DFT results

We ran r2SCAN+U on CuFe4Au3O8 in R-3m and found that its formation energy is -1.13 eV/atom.